Computed values

Q: What does r²SCAN give for the Si-terminated fluorite CoSi2(111) / 4 atomic planes of hcp Ti(0001) / Si-terminated fluorite CoSi2(111) junction (lowest layer named first, shared in-plane supercell holding 7:12:7 surface cells, peak strain 1.5%, angle between close-packed rows across the lower interface 11°, across the upper 11°, metal on both sides oriented alike) (remark: this method missed its lab check; an idealized interface; a layer is distorted or partly rebuilt)?
A: The work of adhesion (between the lower CoSi2 and the Ti) is 3.95 J/m² and the W<sub>adh</sub> between Ti and the upper CoSi<sub>2</sub> slab is 4.02 J m⁻².